Calculated properties

PBEsol ΔSCF on r²SCAN+rVV10 geometries gives an O atom (in C8H10O2Ru; bonded to C, and to W of the surface) of the adsorbed product of the step Ru(dmbd)(CO)3 → Ru(dmbd)(CO)2* + CO* (dmbd = 2,3-dimethylbutadiene) on bare W(110) (coverage 0.88 per nm²) (remark: not checked against measurements; the product may have lower forms) a core-level O 1s binding-energy shift (relative to O bonded to C in gaseous Ru(dmbd)(CO)3, after adding the adsorbate-free surface's work function) of -3.40 eV.
DFT-LDA gives Mg-Ge codoped zincblende GaN with 8.33% and 8.33% of the cations replaced, respectively (0 GPa, Ga40Mg4Ge4N48 quasirandom supercell, single configuration) (remark: not checked against measurements) an energy relative to the wurtzite phase of -3.3 meV per formula unit.
r2SCAN meta-GGA gives a Ga atom (bonded to 4 O; 2.09 Å from the defect) at an O vacancy (charge +2; the missing O was bonded to 3 Ga; nearest metals Ga at 2.1 Å, Ga at 2.4 Å, Ga at 2.5 Å, In at 3.2 Å and Ga at 3.3 Å) in amorphous In-Ga oxide (In:Ga = 1:2) (remark: such values missed their lab check; a learned potential made the glass) a quadrupole coupling C_Q of ⁷¹Ga of 33.7 MHz and a field-gradient asymmetry η of 0.38.
optB86b-vdW on r²SCAN geometries predicts that Ge migration by the vacancy mechanism in HfN in Fm-3m (on Hf's site, paired with a vacancy of Hf) (remark: not checked against measurements) has a solute-vacancy binding energy (positive if they attract) of 0.07 eV.
HSE06 on r²SCAN geometries predicts that a Ga atom (bonded to 4 O; to 5 O without the defect; 3.05 Å from the defect) at interstitial H (charge +1; as a hydroxyl; nearest metals Zn at 2.4 Å, Zn at 2.4 Å, Zn at 2.5 Å, Ga at 2.6 Å and Zn at 2.6 Å) in a-In–Ga–Zn–O with cation ratio In:Ga:Zn = 1:3:6 (remark: such values missed their lab check; a learned potential made the glass) has a quadrupole coupling C_Q of ⁷¹Ga of 20.0 MHz.
rev-vdW-DF2 gives Ir(cyclo[CCH2CH2CHCHCH2CH2CH])(MeCp) adsorbed on Ir(111) precovered with 3.7 N per nm² (1.61 nm² of surface per periodic cell) (remark: an adsorbate's ring lies on the surface, and has nearly left its metal) a shortest bond from adsorbate Ir to surface Ir of 2.58 Å, a shortest bond from adsorbate C to surface Ir of 2.03 Å, a longest C-C bond length within the adsorbate of 1.55 Å and a longest Ir-C bond length within the adsorbate of 2.23 Å.
G0W0 from r²SCAN + r²SCAN relaxation energies gives Ag at the B position in zincblende BP in F-43m (remark: less sure for a partly filled d or f shell; not converged with the cell's size; not checked against measurements) a transition level above valence band (+1/0) of 0.71 eV and a transition level above valence band (0/-1) of 1.19 eV.
LAK on r²SCAN geometries gives R3m InGaZnO4 with 11.1% of the In atoms replaced by Sc (1.4×10²¹ cm⁻³) (crystal with separate Ga and Zn layers, neutral dopants in a periodic supercell, undoped r2SCAN lattice parameters, without SOC) (remark: the same calculation in HSE06 missed its lab check) a computed change in the band gap on doping (between the host-like band edges) of 0.122 eV.